Calculations on 1T-PdSe2 with HSE12s (remark: doubtful) yield an average electron speed at the Fermi level of 5.036 10⁵ m/s.
Calculations on Mg2AuAg (Fm-3m) with GGA-PBEsol yield a mean density of states in a window of roughly ±0.2 eV centred on EF of 0.271 states/eV per atom, an average electron speed at the Fermi level of 12.64 10⁵ m/s, a directionally averaged bare plasma frequency of 8.224 eV and a ρ0λ averaged over transport directions of 9.549 10⁻¹⁶ Ω m².
With r²SCAN, we obtain for BCNa (P63/mmc) (+1.5% biaxial strain in the (0001) plane) a cell length a of 2.849 angstrom, a c-axis lattice parameter of 8.306 angstrom, a ρ_calc of 2.606 g/cc, a nearest-neighbor distance averaged over all atoms of 1.980 angstrom, a minimum first-shell coordination distance d_min of C of 1.645 angstrom and a d_max from C to its first coordination shell of 1.645 angstrom.
Calculations on TiAg3Te4 (P-43m) with MACE-MPA-0 (machine-learned potential) yield a mean atomic volume of 34.9 Å3/atom.